Simulation summary

Crystal  Space group  Functional  Remark  Result
Sc2ZnSSe3  #1  PBEsol  -  electron band mass 1.15 mₑ
AuSnSb  Pmn21  r2SCAN  -  formation energy per atom -0.10 eV per atom
SnCu5  #216  PBEsol  -  electron-phonon interaction constant lambda 0.702; electronic mean free path at T = 300 K 5.558 nm
tetraarsenic triselenide  #166  vdW-DF3-opt1  without LO-TO splitting  top zone-centre optical mode 262 cm^-1